In3GaN4 (space group P-4m2) by DFT-r2SCAN → lowest optical phonon at the zone centre (negative if imaginary) 93.61 cm⁻¹, mean lattice thermal conductivity at 300 K 65.72 W/(m K), lattice thermal conductivity across the c axis at 300 K 70.60 W/(m K), lattice thermal conductivity along the c axis at 300 K 55.96 W/(m K), mean lattice thermal conductivity at 300 K with a single isotope of each element 67.31 W/(m K)
Ag2CdSiSe4 (space group I-42m), uniaxial [001] strain of -0.5% by DFT-PBEsol → lowest optical phonon at the zone centre (negative if imaginary) 25.75 cm⁻¹
BaSrLi4 (space group Immm) by DFT-PBEsol → lowest optical phonon at the zone centre (negative if imaginary) -66.49 cm⁻¹
ZnSiS3 (space group R-3) by HSE06+D3 → lowest optical phonon at the zone centre (negative if imaginary) 50.97 cm⁻¹